Formula	Symmetry	Case	Method	Remark	Result
ordered Ta₃Al₀.₅Ga₀.₅	Amm2	-	SevenNet-0 (machine-learned potential)	doubtful: it relaxed to a cell whose proportions differ from the given one's by over 8%	E_f -0.12 eV/atom
manganese nitride MnN	I4/mmm	under biaxial strain of -1% in the (001) plane	LDA	-	average in-plane stress (tensile positive) -5.683 GPa
Nd-Pd-Sn compound NdPd₂Sn₂	I4/mmm	in the unit cell of NdPd₂Ge₂	HSE06	doubtful: the cell isn't fully relaxed	total magnetic moment per atom 0.62 μ_B/atom
Mo-Co-Pt compound MoCo₄Pt	F4̄3m	-	PBEsol	-	bulk modulus K 257 GPa
yttrium scandium gallium nitride YSc₄GaN₆	P3m1	-	r2SCAN	-	computed band-gap energy 0.65 eV
ordered Na₀.₈Li₀.₂I	R3̄m	-	SevenNet-0 (machine-learned potential)	-	C44 8.56 GPa; ν (Hill average) 0.307; longitudinal sound velocity v_l (polycrystalline) 2.535 km/s; isotropic aggregate V_S 1.337 km/s; elastic Debye temperature θ_D 138.7 K
Cr4AgZnO8	F-43m	-	r2SCAN	-	total magnetic moment per atom 0.79 μ_B/atom
Ag-In-Sn compound Ag₁₂In₃Sn	P4/mmm	-	PET-OMat-S (machine-learned potential)	-	C44 27.82 GPa; ν (Hill average) 0.421